{"formula": "Fe12B5Si", "sg": "Immm", "case": "neutral B_Fe center (3-fold site), 36-atom supercell, referenced to the pure elements", "xc": "HSE", "remark": "doubtful: it includes the strain energy of another functional's geometry", "energy of formation [eV]": 1.4}
{"formula": "Pb8Se3Te5", "sg": "Pmm2", "case": "neutral Pb vacancy (site 1 of 6), 32-atom cell, from the pure elements", "xc": "r²SCAN+rVV10", "energy of formation [eV]": 2.3}
{"formula": "HfSeHBr", "case": "neutral Se vacancy in a sheet, 36-atom cell, from the pure elements", "xc": "r²SCAN+SOC", "energy of formation [eV]": 3.3}
{"formula": "scandium gallium aluminum nitride (ScGa3Al3N7)", "sg": "Cm", "case": "neutral V_N center (site 5 of 7), 42-atom supercell, referenced to the pure elements", "xc": "HSE", "remark": "doubtful: it includes the strain energy of another functional's geometry", "energy of formation [eV]": 4.1}
{"formula": "cobalt nickel copper silicide (CoNiCuSi)", "sg": "F-43m", "case": "neutral Ni_Co center, 32-atom supercell, referenced to the pure elements", "xc": "HSE", "remark": "doubtful: it includes the strain energy of another functional's geometry", "energy of formation [eV]": -0.3}
{"formula": "ZrAg2RbCsTe4", "sg": "P2", "case": "neutral V_Ag center (site 2 of 2), 36-atom supercell, referenced to the pure elements", "xc": "LDA", "remark": "doubtful: it includes the strain energy of another functional's geometry", "energy of formation [eV]": 1.3}
{"formula": "Pb2MgS2Se", "sg": "P3m1", "case": "neutral V_S center (next to 3 Mg and 3 Pb), 24-atom supercell, referenced to the pure elements", "xc": "r²SCAN+rVV10", "energy of formation [eV]": 3.2}
{"formula": "Pt7CaSb2P2", "sg": "I4/mmm", "case": "neutral V_P center, 24-atom supercell, referenced to the pure elements", "xc": "HSE", "remark": "doubtful: it includes the strain energy of another functional's geometry", "energy of formation [eV]": 3.1}